Simulation summary

Q: What does LDA+U give for rhombohedral Zn3InAlS6 (R3m) (on the lattice of Zn3GaAlS6)?
A: The computed band gap is 0.4 eV.